Calculated properties

## tetragonal Cs2GeF2Cl4(100) surface in I4/mmm, no. 139, film thickness 10.5 Å
DFT (PBEsol) results
ionisation energy: 6.6 eV

## monoclinic BeTlCl3(110) surface in C2/m, no. 12, film thickness 6.8 Å
DFT (PBEsol) results
E_vac − E_CBM: 2.5 eV

## YSc2Cu in Cmcm
r2SCAN meta-GGA results
theoretical band gap: 0.0 eV

## Ca6MgGa in C2/m, Al substituting for Ga, 1 in 4
DFT (PBEsol) results
substitutional energy: 0.5 eV

## monoclinic PdNi3N in C2/m, no. 12, neutral vacant Ni site (Va_Ni) (site 2 of 3), relative to the pure elements, supercell of 30 atoms
DFT (PBEsol) results
energy of formation: 0.9 eV

## rhombohedral AsP in R-3m, no. 166, freestanding sheet, 1 ML
HSEsol results
remark: doubtful: this k-mesh is coarse for a metal
ionisation energy: 6.1 eV

## orthorhombic ordered In0.5Al0.5As0.5Sb0.5 in Pmn21, no. 31, neutral vacant As site (Va_As), relative to the pure elements, supercell of 32 atoms
r²SCAN+D4 results
remark: doubtful: it includes the strain energy of another functional's geometry
energy of formation: 3.3 eV

## tetragonal InAl8(100) surface in I4/mmm, no. 139, film thickness 8.8 Å
DFT (PBEsol) results
surface energy σ: 1.0 J/m^2

## tetragonal GeSiC(110) surface in I41md, no. 109, film thickness 7.1 Å
rev-vdW-DF2 results
E_vac − E_CBM: 4.8 eV

## monoclinic ordered Hf0.5Ti0.5Zr2N in C2/m, no. 12
OFR2 results
theoretical band gap: 0.0 eV

## cubic MgZrAuAg in F-43m, no. 216, neutral vacant Zr site (Va_Zr), 32-site supercell
OFR2 results
electronic density of states near the Fermi level (within about 0.4 eV): 0.562 states/eV per atom

## tetragonal yttrium disilicide, substitutional Nb impurity at the Si site (Nb_Si), 1 out of 20
HSE06 hybrid DFT results
electronic density of states near the Fermi level (within about 0.4 eV): 0.380 states/eV per atom

## trigonal LaGeI in P-3m1, no. 164, freestanding sheet, 2L
HSEsol+SOC results
remark: doubtful
work function: 4.2 eV

## ThNAt in P4/nmm, sheet, 2 layers
rVV10 results
E_vac − E_CBM: 3.2 eV

## tetragonal TiPd2(001) surface in I4/mmm, no. 139, film thickness 8.6 Å
r2SCAN meta-GGA results
surface energy σ: 1.8 J/m^2

## monoclinic Cs6Ag3AuI2 in C2, no. 5
r2SCAN meta-GGA results
ΔH_mix relative to Cs3Au2I (C2/c) and Cs3Ag2I (C2/c): 0.522 meV per atom

## cubic Mg6MnO8 in Fm-3m, no. 225, neutral native O interstitial (O_i), 30-site supercell
r²SCAN+rVV10 results
net magnetic moment of the simulation cell (spin only): 6 μB
largest atomic spin magnetic moment: 2.825 μB

## trigonal ordered Zr1.75Ti0.25O in P3m1, no. 156
SevenNet-l3i5 (machine-learned potential) results
remark: doubtful: it relaxed to a cell whose proportions differ from the given one's by over 8%
heat of formation: -1.7 eV per atom

## monoclinic La3Ni4Ga2 in C2/m, no. 12, substitutional Cd impurity at the Ga site (Cd_Ga), 1 out of 6
DFT (PBEsol) results
substitutional energy: 1.1 eV

## tetragonal ordered PtNi2Al2.5Ga0.5 in I4mm, no. 107, far configuration
MS-PBEl results
electronic density of states near the Fermi level (within about 0.4 eV): 0.400 states/eV per atom

## cubic ScIrBi(110) surface in F-43m, no. 216, film thickness 11.3 Å
HSE06 hybrid DFT results
work function: 4.0 eV

## Zn7S6Se in R3m, neutral S vacancy (site 3 of 6), 42-atom cell
HSE06 hybrid DFT results
theoretical widest band gap in the vicinity of the Fermi level: 2.507 eV
theoretical ε(lowest unoccupied) − ε(highest occupied): 2.507 eV

## tetragonal Mg2Hf2Ti in I4/mmm, no. 139, substitutional Zn impurity at the Mg site (Zn_Mg), 1 out of 10
DFT-LDA results
electronic density of states near the Fermi level (within about 0.4 eV): 0.778 states/eV per atom

## tetragonal Ti3AuAl2 in P4/mmm, no. 123
r²SCAN+SOC results
heat of formation: -0.5 eV per atom

## Ta2Co in I4/mcm, Ga substituting for Ta, 1 in 16
PET-OMat-S (machine-learned potential) results
substitutional energy: 0.7 eV

## hexagonal Mn6IrCo in P-6m2, no. 187, neutral Co on the Mn site (Co_Mn) (site 2 of 2), relative to the pure elements, supercell of 24 atoms
r2SCAN meta-GGA results
energy of formation: -0.2 eV

## triclinic WTiMo2Te8 in P1, no. 1, neutral Ti on the Mo site (Ti_Mo) (site 1 of 2), 24-site supercell
MS0 results
electronic density of states near the Fermi level (within about 0.4 eV): 0.605 states/eV per atom

## orthorhombic Fe3B2 in Immm, no. 71
DFT (PBEsol) results
electronic density of states near the Fermi level (within about 0.4 eV): 0.783 states/eV per atom
spin polarization ratio near the Fermi energy: -30.79 %
largest atomic spin magnetic moment: 1.773 μB

## tetragonal Y5Te(110) surface in P4/mmm, no. 123, film thickness 5.4 Å
r²SCAN+D3(BJ) results
surface energy σ: 0.9 J/m^2

## monoclinic Sr3Cu2Sn4 in C2/m, no. 12
PET-MAD-S 1.6 (machine-learned potential) results
volume: 29 Å^3/atom

## Hf2ZrScAl6 in C2
PET-OMat-S (machine-learned potential) results
bulk elastic modulus: 101 GPa

## monoclinic magnesium metavanadate in C2/m, no. 12, substitutional Br impurity at the O site (Br_O) (2-fold site), 1 out of 36
DFT (PBEsol) results
unit cell dimension b: 3.496 Å